hcp Co, -4.5% biaxial strain parallel to (0001); MEAM (force field) (remark: without LO-TO splitting); highest optical phonon frequency at Γ 268 cm^-1
Mo2P3F3 [Cmmm]; DFT-PBE (remark: without LO-TO splitting); highest optical phonon frequency at Γ 510 cm^-1